{"compound": "chalcopyrite AlCuS2", "system": "+1% biaxial strain in (001), no Poisson relaxation", "method": "HSE06 hybrid DFT", "avg. NN distance rNN [angstrom]": 2.289, "min. Cu–1NN distance [angstrom]": 2.351, "maximum distance from Cu to its first-shell neighbors [angstrom]": 2.351}
{"compound": "C12H8N2O4", "space_group": "P-1, #2", "method": "MS0", "remark": "doubtful", "orientationally averaged effective hole mass (harmonic average) [mₑ]": 3.589}